First-principles data

La2ZnO2 (space group I4/mmm) | DFT (PBEsol) | C33 74.98 GPa | C44 9.40 GPa | free-carrier plasma energy averaged over all directions 3.357 eV | intraband plasma frequency ωp (E ∥ ab) 3.868 eV | c-axis Drude plasma frequency 1.968 eV | product of resistivity and electron mean free path, averaged over directions 18.43 10⁻¹⁶ Ω m²